DFT results

At the HSE06 level, Mo₃S₂Se₂Te₂ (space group P3m1, trigonal) (remark: doubtful: it includes the strain energy of another functional's geometry) shows a heat of formation of -0.37 eV/atom. At the HSE06 level, K2TaRuO6 (space group Fm-3m) (remark: not the ground state; doubtful: it includes the strain energy of another functional's geometry) shows a heat of formation of -1.98 eV/atom.